1. OH* → H* + O* on Al/Ni-terminated NiAl(110): rev-vdW-DF2 breaking O-H bond distance at the TS 1.40 Å, TS imaginary mode frequency with a frozen slab (absolute value) 1103 cm-1, net QTAIM charge on the adsorbate in the transition state -1.29 e, zero-point energy contribution to the forward activation barrier -0.16 eV
2. surface reaction H₂O_ads → OH_ads + H_ads on Ru(0001) with 11.8 × 10¹⁴ cm⁻² of preadsorbed O, surface cell area 1.02 nm²: rev-vdW-DF2 breaking O-H bond distance at the TS 1.57 Å, TS imaginary mode frequency with a frozen slab (absolute value) 859 cm-1, net QTAIM charge on the adsorbate in the transition state -0.30 e, zero-point energy contribution to the forward activation barrier -0.22 eV
3. reaction CH₃OH* + O* → CH₃O* + OH* on the Mo(110) surface: rev-vdW-DF2 breaking O-H bond distance at the TS 1.23 Å, H···O distance in the TS geometry (bond making) 1.19 Å, TS imaginary mode frequency with a frozen slab (absolute value) 803 cm-1, net QTAIM charge on the adsorbate in the transition state -1.19 e, zero-point energy contribution to the forward activation barrier -0.12 eV
4. H₂O* → OH* + H* on O-precovered, Si-terminated CoSi₂(111) (10.8 O/nm²), surface cell area 1.12 nm²: rev-vdW-DF2 (remark: the layer has a lower arrangement that the search missed; the barrier may be too high, as the path starts above the reactants' lowest state; the surface itself rearranges; counts from the reactant's rearranged layer; the top may be too high, as its layer is in a higher form than the reactant's; may include a further rebuilding of the surface) breaking O-H bond distance at the TS 1.29 Å, TS imaginary mode frequency with a frozen slab (absolute value) 1289 cm-1, net QTAIM charge on the adsorbate in the transition state -0.37 e, zero-point energy contribution to the forward activation barrier -0.20 eV
5. surface reaction H₂O_ads → OH_ads + H_ads on Rh(111) with 7.9 × 10¹⁴ cm⁻² of preadsorbed O, surface cell area 1.01 nm²: rev-vdW-DF2 (remark: the barrier may be too high, as the path starts above the reactants' lowest state; the layer rearranges into a higher form than its reference, and a lower one may exist; the search may have missed a lower arrangement of the layer) breaking O-H bond distance at the TS 1.61 Å, TS imaginary mode frequency with a frozen slab (absolute value) 823 cm-1, net QTAIM charge on the adsorbate in the transition state -0.24 e, zero-point energy contribution to the forward activation barrier -0.23 eV
6. WO(OH)* dissociation to WO₂* + H* at the (110) surface of tungsten: rev-vdW-DF2 breaking O-H bond distance at the TS 1.30 Å, TS imaginary mode frequency with a frozen slab (absolute value) 1481 cm-1, net QTAIM charge on the adsorbate in the transition state -1.05 e, zero-point energy contribution to the forward activation barrier -0.17 eV
7. the reaction H2O* + F* → HF* + OH* on Ir(111) precovered with 13.6 F per nm², 1.03 nm² cell: rev-vdW-DF2 (remark: the barrier may be too low, as DFT didn't follow the whole path) breaking O-H bond distance at the TS 1.93 Å, H···F distance in the TS geometry (bond making) 0.98 Å, TS imaginary mode frequency with a frozen slab (absolute value) 511 cm-1, net QTAIM charge on the adsorbate in the transition state -0.14 e, zero-point energy contribution to the forward activation barrier -0.08 eV
8. cleavage of hydrogen from surface-bound CHOH, with HCO and H both staying adsorbed, on RuAl(100) terminated by aluminum: rev-vdW-DF2 breaking O-H bond distance at the TS 1.28 Å, TS imaginary mode frequency with a frozen slab (absolute value) 1331 cm-1, net QTAIM charge on the adsorbate in the transition state -1.51 e, zero-point energy contribution to the forward activation barrier -0.15 eV
9. hydrogenation of iPr-amd by HCOOH to HiPr-amd and HCOO on copper (111) (all species adsorbed), HiPr-amd: N,N'-diisopropylacetamidine, iPr-amd: N,N'-diisopropylacetamidinate: rev-vdW-DF2 breaking O-H bond distance at the TS 1.18 Å, N···H distance in the TS geometry (bond making) 1.39 Å, TS imaginary mode frequency with a frozen slab (absolute value) 738 cm-1, net QTAIM charge on the adsorbate in the transition state -0.57 e, zero-point energy contribution to the forward activation barrier -0.08 eV